Relaxed structures from a DFT study of K on Sc's site in ScAl7N8 (Cm)

They can include metastable forms and reference structures, such as a clean host or a free molecule. Learned potentials proposed many of the starting structures, and made any amorphous part.

A periodic cell (Al28KN32Sc3), relaxed in HSE06 with forces of up to 0.13 eV/Å left:
64
Lattice="-5.0116 6.3218 5.4805 5.0116 6.3218 -5.4805 -5.0257 6.3218 -5.484" pbc="T T T"
Al 0.056 11.064 -8.135
N -0.642 9.485 -7.422
Al -2.526 9.49 -7.305
Al -2.437 12.659 -7.297
N -0.521 12.657 -7.293
N 1.958 6.323 -5.469
N -3.034 9.483 -5.462
Sc -0.006 9.475 -5.492
N 2.038 9.499 -5.494
Sc -5.012 12.639 -5.485
N -2.947 12.65 -5.471
Al -4.957 15.747 -5.478
N -3.032 15.82 -5.463
Al -0.088 6.329 -5.446
Al -5.001 9.459 -5.418
Al -2.447 7.885 -4.531
N -0.546 7.857 -4.459
Al 2.564 7.928 -4.527
N -5.606 11.003 -4.512
Al -2.476 11.07 -4.54
N -0.588 11.144 -4.517
Al -2.468 14.218 -4.535
N -5.611 14.304 -4.51
N -5.657 8.092 -4.427
N -5.724 17.045 -4.331
Al -4.997 7.944 -2.757
Al -4.998 11.028 -2.758
Al 0.056 11.028 -2.789
Al -4.993 14.261 -2.756
N -3.066 4.741 -2.73
Al 0.033 4.766 -2.696
N 1.928 4.767 -2.685
N -3.075 7.922 -2.717
Al 0.04 7.885 -2.716
N 1.93 7.893 -2.696
N -3.099 11.033 -2.738
N -3.1 14.274 -2.74
N -0.763 12.653 -2.257
N -0.632 6.331 -1.919
N -5.645 9.507 -1.905
N -5.474 12.652 -1.874
Al -2.659 12.652 -1.856
Al -2.434 3.169 -1.819
N -0.519 3.162 -1.806
Al -2.513 6.339 -1.838
Al -7.514 9.489 -1.848
Al -2.452 9.485 -1.827
N -0.523 9.507 -1.808
Al -7.391 12.649 -1.826
K -0.003 12.494 -0.115
Al -4.981 6.325 0.03
N -3.038 6.322 0.021
Sc -5.015 9.473 -0.007
N -2.964 9.472 -0.002
N -7.635 12.643 -0.008
Al -2.454 4.723 0.935
Al -2.466 7.911 0.937
Al -7.411 11.092 0.946
N -5.601 7.813 0.983
N -5.523 11.112 1.024
Al -2.584 11.055 0.961
Al -4.954 7.959 2.716
N -3.071 4.767 2.757
N -3.064 7.893 2.76

A periodic cell (Al28KN32Sc3, charge +2), relaxed in HSE06 with forces of up to 0.14 eV/Å left:
64
Lattice="-5.0116 6.3218 5.4805 5.0116 6.3218 -5.4805 -5.0257 6.3218 -5.484" pbc="T T T"
Al 0.054 11.051 -8.138
N -0.643 9.488 -7.421
Al -2.522 9.487 -7.331
Al -2.454 12.643 -7.299
N -0.529 12.643 -7.3
Al -2.523 15.799 -7.331
N -2.65 6.322 -5.478
Al 0.037 6.322 -5.459
N 2.01 6.321 -5.464
Al -4.956 9.543 -5.491
N -3.027 9.478 -5.468
Sc -0.02 9.487 -5.496
N 2.029 9.486 -5.488
N -2.964 12.643 -5.477
Al -4.956 15.744 -5.491
N -3.028 15.809 -5.468
N -0.549 7.814 -4.492
Al 2.462 7.931 -4.521
Al -2.419 7.951 -4.493
N -5.615 10.975 -4.507
Al -2.474 11.086 -4.533
N -0.59 11.146 -4.504
Al -2.474 14.2 -4.534
N -5.615 14.311 -4.507
N -5.691 8.212 -4.363
N -5.691 17.075 -4.363
Al -4.992 11.024 -2.752
Al 0.056 11.017 -2.776
Al -4.992 14.263 -2.753
N -3.07 4.729 -2.722
Al 0.026 4.772 -2.714
N 1.919 4.758 -2.706
Al -4.958 7.914 -2.657
N -3.071 7.914 -2.722
Al 0.026 7.871 -2.714
N 1.919 7.885 -2.706
N -3.101 11.034 -2.733
N -3.101 14.253 -2.733
N -0.731 12.643 -2.217
N -0.629 6.322 -1.918
N -5.655 9.477 -1.94
Al -7.393 12.643 -1.907
Al -2.614 12.643 -1.865
Al -2.442 3.15 -1.818
N -0.523 3.155 -1.819
Al -2.503 6.321 -1.833
Al -2.444 9.493 -1.818
N -0.525 9.488 -1.819
N -5.495 12.643 -1.838
Al -4.979 6.321 0.036
N -3.036 6.322 0.016
Sc -0.003 6.322 0.003
Sc -5.033 9.478 -0.016
N -2.983 9.478 -0.007
Al -2.472 4.725 0.926
Al -2.472 7.918 0.927
N -5.602 7.818 0.976
Al -7.43 11.014 0.987
Al -2.549 11.034 0.959
N -5.56 11.15 0.988
Al -4.955 7.947 2.705
N -3.067 4.758 2.757
N -3.068 7.885 2.758
K -4.992 6.322 5.449

A periodic cell (Al28KN32Sc3, charge +1, net moment 1 μB), relaxed in HSE06 with forces of up to 0.16 eV/Å left:
64
Lattice="-5.0116 6.3218 5.4805 5.0116 6.3218 -5.4805 -5.0257 6.3218 -5.484" pbc="T T T"
Al 0.064 11.045 -8.144
N -0.638 9.481 -7.427
Al -2.517 9.474 -7.322
Al -2.448 12.643 -7.293
N -0.523 12.643 -7.307
Al -0.075 6.322 -5.454
N 1.972 6.321 -5.465
Al -4.948 9.535 -5.483
N -3.022 9.47 -5.463
Sc -0.018 9.489 -5.496
N 2.035 9.496 -5.493
Sc -5.021 12.644 -5.476
N -2.957 12.643 -5.472
Al -4.948 15.752 -5.483
N -3.022 15.817 -5.463
Al -2.407 7.871 -4.541
N -0.516 7.853 -4.465
Al 2.429 7.928 -4.522
N -5.61 10.973 -4.51
Al -2.47 11.074 -4.538
N -0.587 11.153 -4.508
Al -2.469 14.213 -4.538
N -5.61 14.314 -4.51
N -5.713 8.218 -4.355
N -5.713 17.069 -4.355
Al -4.988 11.033 -2.755
Al 0.064 11.023 -2.779
Al -4.988 14.253 -2.755
N -3.061 4.732 -2.734
Al 0.037 4.762 -2.707
N 1.931 4.753 -2.689
Al -4.947 7.92 -2.664
N -3.062 7.911 -2.734
Al 0.036 7.881 -2.706
N 1.931 7.889 -2.689
N -3.094 11.026 -2.739
N -3.094 14.261 -2.739
N -0.746 12.643 -2.225
N -0.619 6.321 -1.913
N -5.65 9.483 -1.946
N -5.48 12.643 -1.873
Al -2.64 12.643 -1.863
N -0.518 3.144 -1.809
Al -2.439 3.16 -1.827
Al -2.496 6.321 -1.844
Al -7.529 9.491 -1.841
Al -2.44 9.483 -1.827
N -0.519 9.499 -1.809
Al -7.401 12.643 -1.823
Al -4.974 6.321 0.029
N -3.032 6.321 0.008
Sc -5.029 9.476 -0.016
N -2.976 9.469 -0.012
N -7.69 12.643 -0.008
K -0.054 12.643 -0.028
Al -2.468 4.73 0.932
Al -2.467 7.913 0.932
Al -7.419 11.094 0.94
N -5.598 7.812 0.973
Al -2.582 11.037 0.959
N -5.528 11.111 1.015
Al -4.948 7.942 2.702
N -3.063 4.762 2.753
N -3.063 7.881 2.753

A periodic cell (Al28KN32Sc3, charge -2), relaxed in DD-RSH-CAM:
64
Lattice="-5.0116 6.3218 5.4805 5.0116 6.3218 -5.4805 -5.0257 6.3218 -5.484" pbc="T T T"
Al -0.012 11.017 -8.224
N -0.648 9.441 -7.381
Al -2.527 9.468 -7.313
Al -2.432 12.644 -7.3
N -0.527 12.643 -7.302
N 1.893 6.322 -5.466
N -3.056 9.468 -5.457
Sc 0.025 9.474 -5.488
N 2.059 9.503 -5.498
Sc -5.01 12.643 -5.492
N -2.947 12.643 -5.472
N -3.056 15.82 -5.456
Al -0.184 6.32 -5.447
Al -5.036 9.466 -5.423
Al -5.036 15.821 -5.422
Al -2.4 7.901 -4.524
Al 2.539 7.899 -4.537
N -5.614 11.013 -4.513
Al -2.461 11.069 -4.536
N -0.585 11.128 -4.55
Al -2.462 14.217 -4.537
N -5.615 14.274 -4.513
N -0.525 7.879 -4.433
N -5.711 8.155 -4.384
N -5.712 17.131 -4.384
Al -4.986 11.035 -2.761
Al -0.013 11.109 -2.76
Al -4.987 14.252 -2.762
N -3.089 4.731 -2.731
Al 0.043 4.747 -2.698
N 1.929 4.757 -2.676
Al -5.024 7.947 -2.744
N -3.09 7.911 -2.731
Al 0.043 7.896 -2.699
N 1.929 7.887 -2.678
N -3.101 11.013 -2.744
N -3.101 14.274 -2.745
N -0.763 12.643 -2.176
N -0.641 6.321 -1.927
N -5.658 9.523 -1.901
Al -7.382 12.643 -1.857
N -5.484 12.644 -1.915
N -0.528 3.15 -1.814
Al -2.438 3.162 -1.828
Al -2.527 6.321 -1.848
Al -7.537 9.497 -1.832
Al -2.437 9.481 -1.83
N -0.526 9.493 -1.814
Al -2.544 12.644 -1.842
Al -5.001 6.322 0.02
N -3.049 6.321 0.011
Sc -4.986 9.491 -0.008
N -2.952 9.462 -0.019
K -9.832 12.644 -0.049
N -7.441 12.644 -0.013
Al -2.464 4.728 0.939
N -5.597 7.837 0.931
Al -2.465 7.916 0.938
Al -2.473 11.066 0.944
Al -7.412 11.065 0.956
N -5.537 11.084 1.049
Al -5.025 7.856 2.721
N -3.089 4.764 2.752
N -3.089 7.878 2.752

A periodic cell (Al28KN32Sc3, charge -1, net moment 1 μB), relaxed in DD-RSH-CAM:
64
Lattice="-5.0116 6.3218 5.4805 5.0116 6.3218 -5.4805 -5.0257 6.3218 -5.484" pbc="T T T"
Al 0.001 11.035 -8.226
N -0.639 9.457 -7.38
Al -2.513 9.483 -7.301
Al -2.431 12.643 -7.292
N -0.525 12.643 -7.285
N 1.922 6.321 -5.463
Sc 0.018 9.481 -5.483
N 2.059 9.499 -5.483
Sc -5.01 12.643 -5.487
N -2.947 12.643 -5.464
Al -0.182 6.321 -5.429
Al -5.02 9.466 -5.408
N -3.046 9.473 -5.45
Al -5.02 15.821 -5.408
N -3.046 15.813 -5.45
Al -2.415 7.895 -4.516
Al 2.558 7.902 -4.526
N -5.609 11.006 -4.505
Al -2.475 11.067 -4.535
N -0.592 11.146 -4.511
Al -2.475 14.22 -4.536
N -5.609 14.28 -4.505
N -0.532 7.878 -4.432
N -5.677 8.116 -4.402
N -5.677 17.17 -4.402
Al -4.994 11.022 -2.755
Al 0.038 11.016 -2.78
Al -4.994 14.265 -2.755
N -3.081 4.729 -2.719
Al 0.048 4.759 -2.695
N 1.936 4.757 -2.68
Al -5.011 7.929 -2.746
N -3.081 7.914 -2.719
Al 0.048 7.884 -2.695
N 1.936 7.886 -2.68
N -3.101 11.018 -2.735
N -3.101 14.268 -2.736
N -0.793 12.643 -2.271
N -0.638 6.321 -1.92
N -5.65 9.508 -1.899
N -5.468 12.643 -1.893
N -0.525 3.149 -1.802
Al -2.442 3.169 -1.816
Al -2.524 6.321 -1.841
Al -7.525 9.481 -1.821
Al -2.442 9.474 -1.817
N -0.524 9.494 -1.802
Al -7.365 12.643 -1.842
Al -2.677 12.643 -1.834
Al -4.988 6.321 0.024
N -3.041 6.322 0.024
Sc -4.993 9.484 -0.002
N -2.952 9.466 -0.003
N -7.502 12.643 -0.005
Al -2.454 4.727 0.942
Al -2.454 7.915 0.942
N -5.603 7.818 0.969
Al -7.427 11.07 0.964
N -5.543 11.086 1.049
Al -2.454 11.062 0.954
Al -4.973 7.949 2.701
N -3.079 4.761 2.768
N -3.079 7.881 2.768
K -4.882 6.321 5.275

A periodic cell (Al28KN32Sc3), relaxed in DD-RSH-CAM with forces of up to 0.11 eV/Å left:
64
Lattice="-5.0116 6.3218 5.4805 5.0116 6.3218 -5.4805 -5.0257 6.3218 -5.484" pbc="T T T"
Al 0.054 11.059 -8.138
N -0.638 9.484 -7.417
Al -2.522 9.491 -7.305
Al -2.438 12.655 -7.296
N -0.524 12.651 -7.295
N 1.961 6.321 -5.469
N -3.033 9.481 -5.461
Sc -0.001 9.472 -5.49
N 2.046 9.5 -5.494
Sc -5.013 12.636 -5.484
N -2.947 12.647 -5.47
Al -4.959 15.745 -5.474
N -3.034 15.821 -5.462
Al -0.09 6.331 -5.444
Al -5.002 9.462 -5.42
Al -2.441 7.884 -4.53
N -0.545 7.855 -4.456
Al 2.566 7.929 -4.527
N -5.61 10.998 -4.507
Al -2.473 11.068 -4.539
N -0.587 11.143 -4.517
Al -2.467 14.216 -4.536
N -5.61 14.302 -4.511
N -5.655 8.094 -4.426
N -5.723 17.054 -4.337
Al -4.998 7.943 -2.753
Al -4.997 11.032 -2.757
Al 0.051 11.033 -2.788
Al -4.992 14.262 -2.757
N -3.068 4.742 -2.729
Al 0.032 4.765 -2.7
N 1.925 4.764 -2.687
N -3.077 7.922 -2.719
Al 0.042 7.882 -2.716
N 1.933 7.893 -2.694
N -3.1 11.036 -2.738
N -3.1 14.272 -2.741
N -0.759 12.657 -2.243
N -0.631 6.329 -1.92
N -5.652 9.508 -1.915
N -5.477 12.654 -1.874
Al -2.652 12.652 -1.856
Al -2.432 3.167 -1.82
N -0.521 3.159 -1.81
Al -2.511 6.34 -1.839
Al -7.521 9.492 -1.848
Al -2.453 9.486 -1.827
N -0.524 9.507 -1.807
Al -7.391 12.654 -1.822
K 0.005 12.492 -0.11
Al -4.982 6.324 0.03
N -3.037 6.323 0.02
Sc -5.016 9.471 -0.013
N -2.967 9.473 -0.003
N -7.639 12.646 -0.006
Al -2.456 4.725 0.938
Al -2.464 7.914 0.936
Al -7.411 11.096 0.946
N -5.602 7.813 0.978
N -5.525 11.111 1.021
Al -2.585 11.053 0.96
Al -4.956 7.956 2.71
N -3.075 4.771 2.76
N -3.066 7.896 2.759

A periodic cell (Al28KN32Sc3, charge +2), relaxed in DD-RSH-CAM with forces of up to 0.13 eV/Å left:
64
Lattice="-5.0116 6.3218 5.4805 5.0116 6.3218 -5.4805 -5.0257 6.3218 -5.484" pbc="T T T"
Al 0.052 11.047 -8.134
N -0.642 9.485 -7.419
Al -2.52 9.486 -7.331
Al -2.452 12.643 -7.299
N -0.528 12.643 -7.302
Al -2.521 15.801 -7.331
N -2.659 6.322 -5.479
Al 0.037 6.322 -5.456
N 2.01 6.321 -5.463
Al -4.957 9.547 -5.49
N -3.029 9.477 -5.468
Sc -0.017 9.485 -5.494
N 2.034 9.486 -5.487
Sc -5.027 12.643 -5.48
N -2.962 12.643 -5.477
Al -4.958 15.739 -5.491
N -3.029 15.81 -5.467
N -0.551 7.813 -4.492
Al 2.459 7.931 -4.521
Al -2.415 7.953 -4.491
N -5.614 10.975 -4.505
Al -2.471 11.087 -4.534
N -0.59 11.147 -4.505
Al -2.471 14.2 -4.534
N -5.614 14.311 -4.506
N -5.692 8.21 -4.363
N -5.691 17.076 -4.363
Al -4.993 11.023 -2.752
Al 0.055 11.017 -2.78
Al -4.993 14.263 -2.753
N -3.073 4.729 -2.723
Al 0.027 4.774 -2.718
N 1.92 4.757 -2.706
Al -4.96 7.918 -2.654
N -3.074 7.913 -2.723
Al 0.027 7.869 -2.718
N 1.92 7.886 -2.706
N -3.101 11.035 -2.734
N -3.101 14.252 -2.734
N -0.733 12.643 -2.214
N -0.629 6.322 -1.92
N -5.655 9.479 -1.939
Al -7.391 12.643 -1.911
Al -2.619 12.643 -1.865
Al -2.441 3.15 -1.818
N -0.523 3.155 -1.819
Al -2.502 6.321 -1.834
Al -2.442 9.493 -1.818
N -0.525 9.488 -1.819
N -5.498 12.643 -1.836
Al -4.98 6.321 0.038
N -3.035 6.322 0.015
Sc -5.029 9.479 -0.015
N -2.978 9.478 -0.006
Al -2.469 4.726 0.926
Al -2.468 7.917 0.927
N -5.602 7.818 0.976
Al -7.427 11.012 0.989
Al -2.552 11.033 0.959
N -5.562 11.152 0.988
Al -4.957 7.948 2.7
N -3.07 4.758 2.757
N -3.07 7.885 2.757
K -4.997 6.322 5.449

A periodic cell (Al28KN32Sc3, charge +1, net moment 1 μB), relaxed in DD-RSH-CAM with forces of up to 0.11 eV/Å left:
64
Lattice="-5.0116 6.3218 5.4805 5.0116 6.3218 -5.4805 -5.0257 6.3218 -5.484" pbc="T T T"
Al 0.062 11.044 -8.143
N -0.636 9.481 -7.424
Al -2.514 9.482 -7.326
Al -2.444 12.643 -7.296
N -0.52 12.643 -7.303
Al -0.077 6.321 -5.455
N 1.98 6.321 -5.468
Al -4.948 9.537 -5.484
N -3.022 9.473 -5.467
Sc -0.018 9.489 -5.495
N 2.034 9.494 -5.491
Sc -5.02 12.643 -5.477
N -2.954 12.643 -5.475
Al -4.948 15.75 -5.484
N -3.022 15.814 -5.467
N -0.521 7.848 -4.466
Al -2.41 7.873 -4.539
Al 2.43 7.927 -4.525
N -5.608 10.972 -4.513
Al -2.466 11.076 -4.537
N -0.586 11.151 -4.504
Al -2.466 14.21 -4.537
N -5.609 14.314 -4.513
N -5.71 8.212 -4.359
N -5.71 17.075 -4.359
Al -4.991 11.03 -2.758
Al 0.064 11.023 -2.778
Al -4.991 14.256 -2.758
N -3.064 4.734 -2.729
Al 0.034 4.766 -2.71
N 1.927 4.758 -2.696
Al -4.949 7.921 -2.662
N -3.064 7.909 -2.729
Al 0.034 7.877 -2.71
N 1.927 7.885 -2.696
N -3.097 11.027 -2.74
N -3.097 14.26 -2.74
N -0.744 12.643 -2.216
N -0.623 6.321 -1.916
N -5.648 9.483 -1.944
N -5.483 12.643 -1.874
Al -2.645 12.643 -1.866
N -0.519 3.146 -1.81
Al -2.439 3.158 -1.825
Al -2.498 6.322 -1.837
Al -7.525 9.483 -1.846
Al -2.439 9.485 -1.825
N -0.519 9.497 -1.811
Al -7.402 12.643 -1.823
Al -4.974 6.322 0.038
N -3.03 6.322 0.017
Sc -5.03 9.476 -0.014
N -2.978 9.471 -0.011
N -7.676 12.643 -0.007
K -0.052 12.643 -0.026
Al -2.464 4.726 0.935
Al -2.464 7.917 0.935
Al -7.422 11.092 0.941
N -5.597 7.814 0.976
Al -2.582 11.038 0.955
N -5.532 11.117 1.014
Al -4.948 7.942 2.702
N -3.064 4.756 2.756
N -3.064 7.887 2.756

A periodic cell (Al28KN32Sc3, net moment 2 μB), relaxed in HSE06 with forces of up to 0.11 eV/Å left:
64
Lattice="-5.0116 6.3218 5.4805 5.0116 6.3218 -5.4805 -5.0257 6.3218 -5.484" pbc="T T T"
Al 0.012 11.025 -8.238
N -0.634 9.456 -7.395
Al -2.504 9.469 -7.323
Al -2.437 12.627 -7.294
N -0.52 12.631 -7.291
Al -2.521 15.793 -7.307
N 1.943 6.319 -5.466
Al -4.966 9.535 -5.47
N -3.037 9.46 -5.457
Sc 0.002 9.498 -5.494
N 2.047 9.49 -5.482
N -2.951 12.635 -5.469
Sc -5.016 12.653 -5.481
N -3.035 15.809 -5.463
Al -0.179 6.313 -5.446
Al -5.004 15.827 -5.418
Al -2.385 7.888 -4.52
Al 2.422 7.898 -4.523
N -5.609 10.984 -4.511
Al -2.469 11.068 -4.533
N -0.59 11.151 -4.498
Al -2.477 14.217 -4.543
N -5.607 14.291 -4.506
N -0.503 7.872 -4.442
N -5.649 17.213 -4.437
N -5.725 8.212 -4.342
Al -4.985 11.018 -2.76
Al 0.049 11.01 -2.762
Al -4.987 14.255 -2.757
N -3.076 4.716 -2.72
N 1.943 4.745 -2.692
Al 0.054 4.751 -2.71
Al -4.961 7.901 -2.659
N -3.068 7.895 -2.728
Al 0.039 7.878 -2.685
N 1.928 7.873 -2.681
N -3.095 11.009 -2.738
N -3.092 14.255 -2.74
N -0.764 12.633 -2.231
N -0.628 6.307 -1.919
N -5.649 9.479 -1.934
N -5.467 12.629 -1.896
N -0.52 3.133 -1.801
Al -2.448 3.155 -1.823
Al -2.51 6.297 -1.837
Al -2.431 9.472 -1.817
N -0.518 9.484 -1.801
Al -7.374 12.634 -1.847
Al -2.658 12.635 -1.842
K 0.094 0.149 -0.122
Al -4.979 6.315 0.029
N -3.035 6.313 0.022
Sc -5.003 9.486 -0.008
N -2.96 9.464 -0.009
N -7.536 12.641 -0.008
Al -2.464 4.723 0.942
Al -2.455 7.914 0.936
Al -2.445 11.053 0.946
N -5.6 7.816 0.962
Al -7.44 11.062 0.958
N -5.548 11.086 1.036
Al -4.963 7.932 2.693
N -3.07 4.749 2.766
N -3.074 7.87 2.76
